First-principles data

rev-vdW-DF2 gives *AlCl2F → *AlCl2 + *F on Ni2Al3(10-11) (Al-terminated) a length of the breaking Al-F bond in the transition state of 3.39 Å, a magnitude of the imaginary frequency at the transition state in the rigid-slab approximation of 37 cm⁻¹, a Bader charge on the adsorbate in the transition state (net) of -1.64 e and a change in forward activation energy on including zero-point energy of -0.02 eV.